Calculated properties

Calculations on one impact of a neutral 4 eV Xe atom on bare Pt(111) (incident at 45° from the normal, on a line that passes 1.84 Å from Pt at the top and 1.91 Å from Pt at the top, slab at 0 K, depths below the host's highest atom, negative above it) with r2SCAN molecular dynamics (remark: one trajectory, not a mean) yield a kinetic energy of the slab (at 142.7 fs) of 0.25 eV, a kinetic energy of the slab (at 172.7 fs) of 0.61 eV, a kinetic energy of the slab (at 244.7 fs) of 0.46 eV, a kinetic energy of the slab (at 316.7 fs) of 0.53 eV, a kinetic energy of the slab (at 388.7 fs) of 0.83 eV and a kinetic energy of the slab (at 460.7 fs) of 0.45 eV.